Computed values

InScB2Sb4 (space group I-42m) | DFT (PBEsol) | N(E) within ~0.2 eV of E_F: 0.227 states/eV per atom
LaYPd2Ga2 (space group P-3m1, No. 164), at the lattice parameters of LaScPd2Ga2 | r²SCAN+rVV10 | N(E) within ~0.2 eV of E_F: 0.636 states/eV per atom
Cu2VS4 (space group P-42m), +2.4% biaxial strain in the (001) plane, other dimensions held | DFT (LDA) | N(E) within ~0.2 eV of E_F: 0.737 states/eV per atom | E(ε) − E(0): 8.619 meV per atom | mean biaxial stress (tension positive): 2.890 GPa
YWO4 (space group Cmmm, No. 65) | DFT (PBEsol) (remark: doubtful: a missing or small moment may come from starting with too little spin, or none) | N(E) within ~0.2 eV of E_F: 0.424 states/eV per atom